First-principles data

We ran PET-MAD-S 1.6 (machine-learned potential) on calcium thioaluminate (CaAl₂S₄) (#97) and found that its Hill-averaged shear modulus GH is 25.01 GPa, its polycrystalline Young's modulus (Hill) is 62.81 GPa, its elastic stiffness coefficient c11 is 57.17 GPa, its elastic stiffness coefficient c12 is 33.31 GPa, its elastic stiffness coefficient c13 is 19.15 GPa and its elastic stiffness coefficient c33 is 146.5 GPa.

We ran HSE06 on RbKPdBr₄ (#47) and found that its ΔEf is -1.40 eV per atom.

When Mg₂ZnPb₃Se₃Te₃ (#157) is calculated with HISS, the K0 is 38 GPa.

We ran r2SCAN+D3(BJ)-ATM on MgLa₂HfO₆ (#12) and found that its calculated lowest direct band-gap energy E_dir is 4.737 eV.